| Compound | Space group | Case | Method | Remark | Result |
|---|---|---|---|---|---|
| CdHgZn4S6 | No. 156 | neutral missing Zn atom (site 3 of 4), 36-atom cell, from the pure elements | MACE-MPA-0+D3(BJ) (machine-learned potential) | - | formation energy 3.6 eV |
| Y2CoIn | Cmcm | - | r2SCAN | - | density of states within about 0.4 eV of the Fermi level 0.771 states/eV per atom |
| Fe3Ir8 | - | thin film exposing the (100) face, about 8 Å thick ({510} on the underlying cubic axes), with Co for the outermost Ir | HSEsol | doubtful | work function 4.9 eV |
| CsVI3 | No. 194 | - | PBEsol+DMFT | not the ground state | largest lasting moment of a d shell in the paramagnet 3.004 μB; largest instantaneous moment of a d shell 3.090 μB |
| KCuH2 | I-42d | - | r2SCAN | - | lattice constant a 5.340 Å; lattice constant c 7.479 Å |
| Mo3W3Al8 | No. 38 | - | r2SCAN | doubtful: the cell and its end members may not have kept one structure | energy of mixing from W3Al4 and Mo3Al4 in the I4/mmm structure 0.907 meV/atom |
| Hf6Zn4InPb | No. 139 | - | HSE12s | - | volume 20 Å³ per atom |
| HfFePtAl | F-43m | (110) surface, 10.9 Å film | r2SCAN | - | density of states within about 0.2 eV of the Fermi level 0.615 states/eV per atom; spin polarisation near the Fermi level -16.55 %; largest spin moment on one atom 2.688 μB |
| KNbO3 | Amm2 | Ga substituting for Nb, 1 in 6 | r2SCAN | - | net spin moment of the cell 2 μB; largest spin moment on one atom 0.197 μB |
| Ti5In2Sn | No. 139 | - | PBEsol | - | volume 18 Å³ per atom |
| orthorhombic PtSi | Pnma | - | PBEsol | - | density of states within about 0.2 eV of the Fermi level 0.223 states/eV per atom |
| Pt3AgCu2Al2 | No. 47 | - | r2SCAN | - | density of states within about 0.4 eV of the Fermi level 0.242 states/eV per atom |